formula; case; functional; remark; result
Ir(CH2CHCH2)(CH2CHCH) adsorbed on Ir(111); -; RPBE//rev-vdW-DF2; the same calculation in rev-vdW-DF2 missed its lab check; formation energy (against Ir(s), CH4(g) and H2(g)) 6.97 eV
Si(111), with one H on each top Si atom; "C atom (in C5H3F6O2; bonded to 2 C and O) of reacted hexafluoroacetylacetone (enol) (turned into C5H3F6O2 (with H from the slab, on Si)), coverage 0.87 per nm²"; PBEsol ΔSCF on r2SCAN+rVV10 geometries; "not checked against measurements; other products may be lower"; core-level C 1s binding-energy shift (relative to C bonded to O and 2 C in gaseous Hhfac, 1.31, 1.36 and 1.52 Å from its heavy neighbours) -2.67 eV